compound  system  method  remark  result
gaseous Zn(MeCp)  name: (methylcyclopentadienyl)zinc  G0W0@ωB97X-D3(BJ)//ωB97X-D3(BJ)  not checked against measurements  ionization energy of occupied level 7, counted from the highest, degenerate levels grouped 13.4 eV; ionization energy of occupied level 8, counted from the highest, degenerate levels grouped 14.6 eV; ionization energy of occupied level 9, counted from the highest, degenerate levels grouped 14.6 eV; ionization energy of occupied level 10, counted from the highest, degenerate levels grouped 14.6 eV; ionization energy of occupied level 11, counted from the highest, degenerate levels grouped 16.2 eV; ionization energy of occupied level 12, counted from the highest, degenerate levels grouped 16.6 eV
gaseous SeCl(SH)  name: chloro(sulfanyl)selenium  G0W0@ωB97X-D3(BJ)//ωB97X-D3(BJ)  -  ionization energy of occupied level 7, counted from the highest, degenerate levels grouped 15.3 eV
gaseous SiCl2(NCMe)  name: (acetonitrile)dichlorosilicon  G0W0@ωB97X-D3(BJ)//ωB97X-D3(BJ)  -  ionization energy of occupied level 7, counted from the highest, degenerate levels grouped 14.4 eV; ionization energy of occupied level 8, counted from the highest, degenerate levels grouped 14.5 eV; ionization energy of occupied level 9, counted from the highest, degenerate levels grouped 17.5 eV; ionization energy of occupied level 10, counted from the highest, degenerate levels grouped 17.8 eV; ionization energy of occupied level 11, counted from the highest, degenerate levels grouped 19.1 eV
gaseous SiHCl2Br  name: bromodichlorosilane  G0W0@ωB97X-D3(BJ)//ωB97X-D3(BJ)  -  ionization energy of occupied level 7, counted from the highest, degenerate levels grouped 18.3 eV
gaseous ZrCl(OEt)  name: chloro(ethoxo)zirconium  G0W0@ωB97X-D3(BJ)//ωB97X-D3(BJ)  not checked against measurements; a ground state's spin is unsure  ionization energy of occupied level 7, counted from the highest, degenerate levels grouped 14.8 eV; ionization energy of occupied level 8, counted from the highest, degenerate levels grouped 16.1 eV; ionization energy of occupied level 9, counted from the highest, degenerate levels grouped 16.5 eV; ionization energy of occupied level 10, counted from the highest, degenerate levels grouped 20.6 eV; ionization energy of occupied level 11, counted from the highest, degenerate levels grouped 23.7 eV; ionization energy of occupied level 12, counted from the highest, degenerate levels grouped 24.1 eV
gaseous ScH(NHMe)2  name: hydridobis(methylamido)scandium  G0W0@ωB97X-D3(BJ)//ωB97X-D3(BJ)  not checked against measurements  ionization energy of occupied level 7, counted from the highest, degenerate levels grouped 14.3 eV; ionization energy of occupied level 8, counted from the highest, degenerate levels grouped 14.7 eV; ionization energy of occupied level 9, counted from the highest, degenerate levels grouped 15.6 eV; ionization energy of occupied level 10, counted from the highest, degenerate levels grouped 15.9 eV; ionization energy of occupied level 11, counted from the highest, degenerate levels grouped 21.2 eV; ionization energy of occupied level 12, counted from the highest, degenerate levels grouped 26.3 eV
gaseous SnCl(NH2)2  name: diamidochlorotin  G0W0@ωB97X-D3(BJ)//ωB97X-D3(BJ)  not checked against measurements  ionization energy of occupied level 7, counted from the highest, degenerate levels grouped 11.4 eV; ionization energy of occupied level 8, counted from the highest, degenerate levels grouped 11.7 eV; ionization energy of occupied level 9, counted from the highest, degenerate levels grouped 12.6 eV; ionization energy of occupied level 10, counted from the highest, degenerate levels grouped 12.9 eV; ionization energy of occupied level 11, counted from the highest, degenerate levels grouped 13.0 eV; ionization energy of occupied level 12, counted from the highest, degenerate levels grouped 13.3 eV
gaseous AlClBr  name: bromochloroaluminium  G0W0@ωB97X-D3(BJ)//ωB97X-D3(BJ)  not checked against measurements  ionization energy of occupied level 7, counted from the highest, degenerate levels grouped 15.1 eV; ionization energy of occupied level 8, counted from the highest, degenerate levels grouped 24.2 eV; ionization energy of occupied level 9, counted from the highest, degenerate levels grouped 25.2 eV